According to SevenNet-0 (machine-learned potential), MgMn4Se2Te3 (I-4m2) has a lowest Γ-point phonon frequency excluding acoustic modes (imaginary reported as negative) of 31.94 cm-1.
At the r2SCAN level, GaAuTe<sub>2</sub> (I-42d, No. 122) (lattice fixed to that of AgGaTe<sub>2</sub>) shows a lowest Γ-point phonon frequency excluding acoustic modes (imaginary reported as negative) of 18.82 cm-1.
At the PET-MAD-S 1.6 (machine-learned potential) level, ZrRuTe (F-43m) shows a lowest Γ-point phonon frequency excluding acoustic modes (imaginary reported as negative) of 180.1 cm-1.
According to PBEsol, chalcopyrite copper aluminum disulfide (I-42d, No. 122) ((110) plane strained biaxially by -1.5%) has a lowest Γ-point phonon frequency excluding acoustic modes (imaginary reported as negative) of 77.22 cm-1.
According to r2SCAN, Rh<sub>4</sub>MnTa<sub>3</sub> (I4/mmm, No. 139) has a lowest Γ-point phonon frequency excluding acoustic modes (imaginary reported as negative) of 72.17 cm-1.
At the GFN1-xTB (tight binding) level, WZrS<sub>4</sub> (P-6m2, No. 187) (remark: doubtful: it relaxed to a cell whose proportions differ from the given one's by over 8%) shows a lowest Γ-point phonon frequency excluding acoustic modes (imaginary reported as negative) of 23.69 cm-1.
At the PBEsol level, AlAg<sub>2</sub>BS<sub>4</sub> (I-4, No. 82) shows a lowest Γ-point phonon frequency excluding acoustic modes (imaginary reported as negative) of 35.22 cm-1, a relative permittivity ε<sub>r</sub> (electronic contribution, averaged over directions) of 7.042, a mean κ<sub>lat</sub> (T = 300 K) of 1.404 W/mK, a phonon thermal conductivity κ<sub>ph</sub> in the plane normal to c at 300 K of 1.460 W/mK, a κ<sub>L</sub> along the c axis at 300 K of 1.293 W/mK and a mean κ<sub>lat</sub> of the monoisotopic crystal at T = 300 K of 1.419 W/mK.
At the PBEsol level, TiTaMo6 (Amm2) shows a lowest Γ-point phonon frequency excluding acoustic modes (imaginary reported as negative) of 159.2 cm-1, a dimensionless electron–phonon coupling λ<sub>el</sub>-ph of 0.277 and an electronic mean free path ℓ at 300 K of 14.65 nm.